Computed values

crystal & method & remark & distance to the nearest Cu atom (at the easiest hop's saddle) [Å] & height above the clean surface's outermost atom (at the easiest hop's saddle) [Å] & Bader charge (at the easiest hop's saddle) [e] & magnitude of its Hirshfeld spin moment (at the easiest hop's saddle) [μB] \\
\hline
single ruthenium adatom on Cu(100) whose surface layer is a quarter Zn & r²SCAN+rVV10 & the added element's arrangement is assumed & 2.34 & 1.79 & 0.01 & 2.61 \\